Calculated properties

Compound & Space group & Functional & net spin moment [Bohr magnetons per atom] \\
\hline
GaNbSi$_{2}$N$_{4}$ & P-6m2 & r2SCAN meta-GGA & 0.02 \\
Mg10ZnO10(OH)F & R3m & r2SCAN+rVV10 & 0.00 \\